Computed values

At the rigid-ion Morse (force field) level, GeSiO4 in R-3m shows a cell volume per atom of 19 Å³/atom.
According to PBEsol, Co3NiSi4 in R3 has an a of 6.215 Å, a c of 7.649 Å, a volumetric mass density of 6.771 g/cm³ and a ⟨dNN⟩ of 2.306 Å.
According to PBEsol, CaIn2Si2 in P4mm has a cell volume per atom of 27 Å³/atom.
At the r2SCAN level, LiAuF6 in R-3 (+0.8% biaxial strain in the (0001) plane) shows a calculated electronic band gap of 2.6 eV.